LDA gives the neutral hydrogen interstitial in monoclinic Sc3SiSe2 (C2/c, monoclinic) (calculated in a cell of 36 atoms) a density of states within about 0.4 eV of the Fermi level of 0.346 states/eV per atom.
v2-sregTM gives GeSi12C3 (Cm) a density of states within about 0.4 eV of the Fermi level of 0.137 states/eV per atom.
MS1 gives the neutral hydrogen interstitial in tetragonal Ca2Pt3AlGe4 (P-4m2, tetragonal) (calculated in a cell of 30 atoms) a density of states within about 0.4 eV of the Fermi level of 0.358 states/eV per atom.
MVS predicts that silver at the manganese position in B2 NiMn (Pm-3m, cubic) (substituted fraction x = 1/16) has a density of states within about 0.4 eV of the Fermi level of 0.460 states/eV per atom, a spin polarisation near the Fermi level of -32.99 %, a net spin moment of the cell of 70.34 μB and a largest spin moment on one atom of 3.743 μB.
r2SCAN predicts that bismuth at the tin position in tetragonal Pt9ZnSn2 (P4/mmm, tetragonal) (substituted fraction x = 1/8) has a density of states within about 0.4 eV of the Fermi level of 0.497 states/eV per atom.
PBEsol gives tetragonal Ba2CuO4 (I4/mmm, tetragonal) a density of states within about 0.4 eV of the Fermi level of 0.643 states/eV per atom.
TM predicts that a neutral tungsten-site vacancy (next to 1 Ge and 9 Si) in orthorhombic VW4Ge2Si8 (Fmm2, orthorhombic) (calculated in a cell of 45 atoms) has a density of states within about 0.4 eV of the Fermi level of 0.260 states/eV per atom.
HSE06 predicts that Heusler HfNi2Al (Fm-3m, cubic) has a density of states within about 0.4 eV of the Fermi level of 0.494 states/eV per atom.
PBEsol predicts that manganese at the iron position (site 2 of 2) in rhombohedral CaFe2BiO6 (R3, rhombohedral) (12.5% Mn doping) has a density of states within about 0.4 eV of the Fermi level of 0.423 states/eV per atom, a spin polarisation near the Fermi level of -43.98 %, a net spin moment of the cell of 25.24 μB and a largest spin moment on one atom of 2.728 μB.
PBEsol predicts that a neutral uranium-on-antimony antisite in NaCl-type uranium antimonide (calculated in a cell of 32 atoms) has a density of states within about 0.4 eV of the Fermi level of 3.032 states/eV per atom, a spin polarisation near the Fermi level of 72.05 %, a net spin moment of the cell of 33.39 μB and a largest spin moment on one atom of 2.198 μB.
HSE06 gives niobium at the titanium position in Ti2AlC MAX phase (P63/mmc, hexagonal) (substituted fraction x = 1/16) a density of states within about 0.4 eV of the Fermi level of 0.273 states/eV per atom.
LDA gives a neutral sulfur-site vacancy (site 3 of 4) in orthorhombic TaNb2MoS8 (Pmm2, orthorhombic) (calculated in a cell of 24 atoms) (remark: doubtful: the average over energy may be far from the value at the Fermi level itself, and can even change the other way) a density of states within about 0.4 eV of the Fermi level of 0.526 states/eV per atom.